Calculated properties

crystal	symmetry	system	method	result
Hf2Zr2Se5S3	-	sheet	PBE	ionization energy 5.80 eV
AgCuO4	No. 74	(110)-oriented surface, thickness t = 8.1 Å	PBE+D3(BJ)	work function φ 7.00 eV